Calculated properties

According to MACE-MPA-0 (machine-learned potential), HfNbSi2O8 (I-4m2) has a softest optical mode frequency at q = 0 (negative if unstable) of 144.4 1/cm.
At the DFT (PBEsol) level, AlBN2 (P-4m2) (+1.2% shear strain between [100] and [001]) shows a softest optical mode frequency at q = 0 (negative if unstable) of 423.6 1/cm and an average high-frequency dielectric constant of 4.860.
At the MACE-MPA-0 (machine-learned potential) level, KAu3O2 (P-3m1) (remark: doubtful: it relaxed to a cell whose proportions differ from the given one's by over 8%) shows a softest optical mode frequency at q = 0 (negative if unstable) of 44.13 1/cm.
According to DFT (PBEsol), Sc2InN3 (P-3m1) (+1% biaxial strain in the (10-10) plane) has a softest optical mode frequency at q = 0 (negative if unstable) of 73.55 1/cm, an average high-frequency dielectric constant of 9.763 and a n_avg (long-wavelength limit, mean over directions) of 3.124.
At the SevenNet-0 (machine-learned potential) level, HfCrW (Imma) shows a softest optical mode frequency at q = 0 (negative if unstable) of 64.97 1/cm.
At the DFT (PBEsol) level, R8 Si (R-3) (+1% biaxial strain in the (0001) plane) shows a softest optical mode frequency at q = 0 (negative if unstable) of 124.6 1/cm.
According to PET-OMAD-S (machine-learned potential), WSe3 (P-1) has a softest optical mode frequency at q = 0 (negative if unstable) of 30.26 1/cm.
According to PBE+D3(BJ), Se (P3121) (+0.75% biaxial strain in the (0001) plane) has a softest optical mode frequency at q = 0 (negative if unstable) of 125.6 1/cm.
At the PBE+D3(BJ) level, wurtzite CdSe (P63mc) shows a softest optical mode frequency at q = 0 (negative if unstable) of 26.28 1/cm.
At the PET-MAD-S 1.6 (machine-learned potential) level, GaB3P4 (Cm) shows a softest optical mode frequency at q = 0 (negative if unstable) of 131.4 1/cm.
According to DFT-LDA, In2SeS (R3m) (+1.5% uniaxial strain along [0001]) has a softest optical mode frequency at q = 0 (negative if unstable) of 42.34 1/cm.
According to PET-OMat-S (machine-learned potential), In6NBr3 (Fm-3m) has a softest optical mode frequency at q = 0 (negative if unstable) of -234.6 1/cm.
According to r2SCAN meta-GGA, cubic Li3Bi (Fm-3m) has a softest optical mode frequency at q = 0 (negative if unstable) of 155.0 1/cm.
According to DFT (PBE), InN (F-43m) (-4.5% biaxial strain in the (001) plane, other dimensions held) has a softest optical mode frequency at q = 0 (negative if unstable) of 488.6 1/cm.
According to PET-OMat-S (machine-learned potential), Ba2GaSbS6 (Fm-3m) has a softest optical mode frequency at q = 0 (negative if unstable) of -100.6 1/cm.
According to PET-OMAD-S (machine-learned potential), ScInN2 (P-3m1) has a softest optical mode frequency at q = 0 (negative if unstable) of 77.45 1/cm.